Calculated properties

crystal  case  theory  remark  result
amorphous phase of InGaZnO4 (3 K/ps quench)  hydroxyl's O at interstitial H (charge +1)  LAK with a full core hole on r2SCAN geometries  such values missed their lab check; a learned potential made the glass; some sites include a lasting rearrangement of the glass  highest of 33 site-resolved oxygen K-edge absorption centroids (taken from 528 to 548 eV, spectra broadened by 1 eV and calibrated to the experimental ZnO peak) 540.03 eV; 1σ spread of the O K-edge absorption centroid over 33 sites 0.28 eV; spectral center of mass of the oxygen K-edge XAS within 528–548 eV, after 1 eV broadening and alignment to the measured ZnO peak, mean over the 3 oxygen sites 2-fold coordinated by indium 539.26 eV; center of gravity of the O K-edge absorption between 528 and 548 eV, averaged over the 5 sites with 2 In and 1 Zn nearest neighbors (1 eV broadening, calibrated against the experimental ZnO peak) 539.15 eV; center of gravity of the O K-edge absorption between 528 and 548 eV, averaged over the 4 sites with 1 In and 1 Ga nearest neighbors (1 eV broadening, calibrated against the experimental ZnO peak) 539.62 eV; centre of gravity of the oxygen K-edge absorption spectrum over 528–548 eV, with 1 eV broadening and calibration to the measured peak of ZnO, averaged across the 3 sites with 1 In, 1 Ga and 1 Zn as bonded neighbours 539.30 eV
amorphous In-Ga-Zn oxide (In:Ga:Zn = 1:4:1)  random O atom, defect-free  LAK with a full core hole on r2SCAN geometries  such values missed their lab check; a learned potential made the glass  centre of gravity of the oxygen K-edge absorption spectrum over 528–548 eV, with 1 eV broadening and calibration to the measured peak of ZnO, averaged across the 3 sites with 1 In, 2 Ga and 1 Zn as bonded neighbours 538.57 eV; centre of gravity of the oxygen K-edge absorption spectrum over 528–548 eV, with 1 eV broadening and calibration to the measured peak of ZnO, averaged across the 4 sites with 1 In, 1 Ga and 1 Zn as bonded neighbours 538.58 eV
amorphous 1:3:2 indium-gallium-zinc oxide  hydroxyl's O at interstitial H (charge +1)  r2SCAN with a full core hole  such values missed their lab check; a learned potential made the glass; some sites include a lasting rearrangement of the glass  center of gravity of the O K-edge absorption between 528 and 548 eV, averaged over the 6 sites with 1 In and 1 Ga nearest neighbors (1 eV broadening, calibrated against the experimental ZnO peak) 539.46 eV; centre of gravity of the oxygen K-edge absorption spectrum over 528–548 eV, with 1 eV broadening and calibration to the measured peak of ZnO, averaged across the 4 sites with 1 In, 1 Ga and 1 Zn as bonded neighbours 539.29 eV; center of gravity of the O K-edge absorption between 528 and 548 eV, averaged over the 3 sites with 1 In and 1 Zn nearest neighbors (1 eV broadening, calibrated against the experimental ZnO peak) 539.14 eV; center of gravity of the O K-edge absorption between 528 and 548 eV, averaged over the 5 sites with 1 In and 2 Zn nearest neighbors (1 eV broadening, calibrated against the experimental ZnO peak) 539.34 eV; shift in the O K-edge absorption threshold from that of the same atom with no defect, average of 35 sites 1.83 eV; ΔE_onset (O K-edge XAS, same atom with defect minus without, min over 35 sites) 1.13 eV
amorphous 2:1:1 indium-gallium-zinc oxide  O atom (of those within 4 Å) whose 1s level changes most at an O vacancy (charge 0)  r2SCAN with a full core hole  such values missed their lab check; a learned potential made the glass; some sites may ionize in a larger cell; some sites include a lasting rearrangement of the glass  normalized first moment of the O K-edge XAS over 528–548 eV (1 eV broadening, energy axis aligned to the experimental ZnO peak, lowest of 33 sites) 537.87 eV; highest of 33 site-resolved oxygen K-edge absorption centroids (taken from 528 to 548 eV, spectra broadened by 1 eV and calibrated to the experimental ZnO peak) 539.02 eV; 1σ spread of the O K-edge absorption centroid over 33 sites 0.28 eV; center of gravity of the O K-edge absorption between 528 and 548 eV, averaged over the 4 sites with 2 In and 1 Ga nearest neighbors (1 eV broadening, calibrated against the experimental ZnO peak) 538.63 eV; centre of gravity of the oxygen K-edge absorption spectrum over 528–548 eV, with 1 eV broadening and calibration to the measured peak of ZnO, averaged across the 6 sites with 2 In, 1 Ga and 1 Zn as bonded neighbours 538.39 eV